With RPBE//rev-vdW-DF2, we obtain for the reaction BF2* → BF* + F* on Ir(100) an activation energy from the adsorbed reactant of 0.96 eV.